Computed values

Within DFT (PBEsol), the (010) surface plane of CdZnS<sub>2</sub> (Cm) (slab thickness = 7.9 Å) is found to have an EA of 4.05 eV.
A neutral Ti-on-Ta antisite (site 2 of 2) in Ta3Nb2TiC6 (P-1) (24-atom cell, from the pure elements) was studied in r2SCAN+SOC (remark: doubtful: it includes the strain energy of another functional's geometry), where its defect formation energy equals -0.73 eV.
Ca<sub>2</sub>AlGaO<sub>5</sub> (P1) was studied in MACE-MPA-0+D3(BJ) (machine-learned potential), where its ΔH<sub>f</sub> equals -2.96 eV atom⁻¹.
A neutral Ir-on-Ta antisite defect in TaIrCo<sub>6</sub> (P4/mmm) (supercell of 32 atoms) was studied in DFT (PBEsol), where its average DOS within approximately ±0.4 eV of the Fermi level equals 1.394 states/eV per atom, its spin polarisation in the vicinity of the Fermi level equals -6.18 %, its M<sub>tot</sub> per cell equals 23.51 μ_B and its largest atomic spin magnetic moment equals 1.103 μ_B.
Within optB88-vdW, a Rb substitutional on K (next to 3 As, 6 K and 1 P) in K<sub>4</sub>ZnAsP (R3m) (1 of 16 replaced) (remark: doubtful: it includes the strain energy of another functional's geometry) is found to have an energy of substitution of 0.05 eV.
Within BEEF-vdW, ScPoBr (Pmmn) is found to have a lowest Γ-point phonon frequency excluding acoustic modes (imaginary reported as negative) of 39.42 cm⁻¹.
Within r2SCAN meta-GGA, Ag<sub>2</sub>Al<sub>2</sub>SeS<sub>3</sub> (C2) is found to have a G<sub>VRH</sub> of 19.45 GPa, a Hill-averaged Young's modulus of 53.21 GPa, a mixing energy relative to AgAlS<sub>2</sub> and AgAlSe<sub>2</sub> in the I-42d structure of 3.375 meV per atom, a ν<sub>H</sub> of 0.368, a polycrystalline longitudinal sound velocity of 4.707 km/s and a polycrystalline transverse sound velocity of 2.150 km/s.
Within HSEsol, a (110)-cut slab of W<sub>2</sub>IrRh (approx. thickness 8 Å, Cu instead of the outermost Rh) is found to have a calculated bandgap energy of 0.00 eV.